{"compound": "Ga3TeSe2", "system": "two-dimensional crystal", "method": "revPBE+D3(BJ)", "remark": "doubtful: it includes the strain energy of another functional's geometry", "ΔE_mix vs. isostructural 2D GaSe and 2D GaTe [meV/atom]": 5.176}